First-principles data

r2SCAN with HSE06 band edges predicts that Ir at the Ga position (Ir_Ga) in alpha-GaN (optimal growth conditions for doping, Ir at -0.98 eV and Ga at -0.27 eV on a chemical-potential scale where the pure elements are 0) (remark: an unsure finite-size correction; not checked against measurements) has an E_f(q = +3, EF = E_VBM) of 3.33 eV.
r2SCAN with HSE06 band edges gives W on Hf's site in monoclinic HfO2 [P21/c] (in the growth that favours it most, with chemical potentials relative to the elements of 0 eV for W and -5.11 eV for Hf) (remark: not checked against measurements) an E_f(q = +2, EF = E_VBM) of -5.11 eV, an E_f(q = +1, EF = E_VBM) of -2.34 eV, an E_f(q = 0, EF = E_VBM) of 0.98 eV, an E_f(q = -1, EF = E_VBM) of 6.01 eV, an E_f(q = -2, EF = E_VBM) of 11.28 eV and an E_form (EF at midgap) of 0.50 eV.
r2SCAN with HSE06 band edges + a polaron self-interaction correction predicts that Er at the Mg position (Er_Mg) in MgO [Fm3̄m, no. 225] (for atomic reservoirs at Δμ(Er) = 0 eV and Δμ(Mg) = 0 eV, zero being the pure element) (remark: the guest's 4f shell is frozen; not checked against measurements) has an E_f(q = 0, EF = E_VBM) of 2.58 eV.
r2SCAN with HSE06 band edges predicts that Ta at the Al position (Ta_Al) in Al₇GaN₈ [Cm, no. 8] (chemically ordered alloy, 4b position with a first shell of 4 N at a mean radius of 1.89 Å, growth most favourable to this defect, μ − μ_element = -1.4 eV for Ta and -1.96 eV for Al) (remark: not checked against measurements) has an E_f(q = +2, EF = E_VBM) of -3.38 eV, an E_f(q = +1, EF = E_VBM) of 0.01 eV, an E_f(q = 0, EF = E_VBM) of 4.10 eV, an E_f(q = -1, EF = E_VBM) of 9.30 eV and an E_form (EF at midgap) of 1.85 eV.
r2SCAN with HSE06 band edges predicts that Cu on C's site in 4H-SiC [P63mc] (on the 2a site with 4 Si neighbours at a mean 1.89 Å, in the growth that favours it most, with chemical potentials relative to the elements of -0.1 eV for Cu and -0.59 eV for C) (remark: an unsure finite-size correction; not checked against measurements) has an E_f(q = +3, EF = E_VBM) of 1.68 eV and an E_f(q = -3, EF = E_VBM) of 15.64 eV.
r2SCAN with HSE06 band edges predicts that the Ta interstitial (Taᵢ) in BN [F4̄3m, no. 216] (dopant-favourable growth limit, μ_Ta − μ_Ta(elemental) = -0.92 eV) (remark: a lower state may be missing; not converged with the cell's size; not checked against measurements) has an E_f(q = +1, EF = E_VBM) of 17.43 eV, an E_f(q = 0, EF = E_VBM) of 21.85 eV, an E_f(q = -1, EF = E_VBM) of 26.00 eV and an E_form (EF at midgap) of 20.32 eV.
r2SCAN+rVV10 with HSE06 band edges predicts that the Co interstitial (Coᵢ) in zinc-blende TeZn (dopant-favourable growth limit, μ_Co − μ_Co(elemental) = 0 eV) (remark: a lower state may be missing; the defect may not keep this charge in a larger cell; not checked against measurements) has an E_f(q = -3, EF = E_VBM) of 10.21 eV.
r2SCAN with HSE06 band edges gives Ir at the Al position (Ir_Al) in CuAu-ordered AlAs₂Ga [P4̄m2, no. 115] (ordered alloy, under the most favorable growth conditions for the defect, Δμ_Ir = -1.11 eV and Δμ_Al = -0.96 eV relative to the elemental phases) (remark: the defect may not keep this charge in a larger cell; not checked against measurements) an E_f(q = -3, EF = E_VBM) of 8.39 eV.
r2SCAN with HSE06 band edges predicts that interstitial Si in ZrO2 [Pca21] (in the growth that favours it most, with chemical potentials relative to the elements of -0.07 eV for Si) (remark: a lower state may be missing; not checked against measurements) has an E_f(q = +3, EF = E_VBM) of -6.01 eV, an E_f(q = +2, EF = E_VBM) of -2.53 eV, an E_f(q = +1, EF = E_VBM) of 1.75 eV and an E_f(q = 0, EF = E_VBM) of 5.85 eV.
HSE06 gives P at the F position (P_F) in alpha-CaF₂ (using elemental reference phases for the atomic chemical potentials) (remark: not checked against measurements) an E_f(q = -1, EF = E_VBM) of 16.64 eV and an E_f(q = -2, EF = E_VBM) of 23.86 eV.
r2SCAN+rVV10 with HSE06 band edges predicts that the C interstitial (Cᵢ) in alpha-GeTe [R3m, no. 160] (dopant-favourable growth limit, μ_C − μ_C(elemental) = 0 eV) (remark: a lower state may be missing; not checked against measurements) has an E_f(q = -2, EF = E_VBM) of 3.57 eV and an E_form (EF at midgap) of 2.85 eV.
r2SCAN+rVV10 with HSE06 band edges predicts that interstitial Cr in zinc-blende InSb [F-43m] (in the growth that favours it most, with chemical potentials relative to the elements of 0 eV for Cr) (remark: an unsure finite-size correction; a lower state may be missing; not checked against measurements) has an E_f(q = +1, EF = E_VBM) of 0.93 eV and an E_form (EF at midgap) of 1.11 eV.
r2SCAN with HSE06 band edges gives manganese at the yttrium position in YAl3N4 [Cm] (ordered alloy, at the chemical-potential limit that minimizes the defect formation energy, μ_Mn = -0.36 eV and μ_Y = -2.89 eV referenced to the elements) (remark: the host itself is unstable; the chemical potentials are unsure; the defect may not keep this charge in a larger cell; not checked against measurements) an E_f(q = +3, EF = E_VBM) of -3.26 eV.
r2SCAN with HSE06 band edges gives Mo at the Al position (Mo_Al) in Al₇N₈Sc [Cm, no. 8] (ordered alloy, lattice site 2a, coordination shell N ×4 at avg. 1.91 Å, best-case growth for forming this defect, Δμ(Mo) = -0.07 eV, Δμ(Al) = -2.23 eV w.r.t. the pure elements) (remark: the host itself is unstable; the chemical potentials are unsure; not checked against measurements) an E_f(q = +2, EF = E_VBM) of -2.92 eV, an E_f(q = +1, EF = E_VBM) of -0.87 eV, an E_f(q = 0, EF = E_VBM) of 2.72 eV, an E_f(q = -1, EF = E_VBM) of 6.79 eV, an E_f(q = -2, EF = E_VBM) of 12.00 eV and an E_f(q = -3, EF = E_VBM) of 17.60 eV.
r2SCAN with HSE06 band edges predicts that Zr at the Y position (Zr_Y) in cubic O₃Y₂ [Ia3̄, no. 206] (Wyckoff 8a site with 6 O neighbours, mean distance 2.28 Å, under the most favourable growth conditions, Δμ_Zr = -0.19 eV and Δμ_Y = -1.24 eV relative to the elemental phases) (remark: not checked against measurements) has an E_f(q = +1, EF = E_VBM) of -4.23 eV, an E_f(q = -1, EF = E_VBM) of 6.16 eV and an E_form (EF at midgap) of -1.40 eV.
HSE06 gives Pd at the Si position (Pd_Si) in alpha-quartz O₂Si (using elemental reference phases for the atomic chemical potentials) (remark: a hybrid suits this metal reservoir poorly; not checked against measurements) an E_f(q = -3, EF = E_VBM) of 27.15 eV and an E_f(q = -4, EF = E_VBM) of 34.71 eV.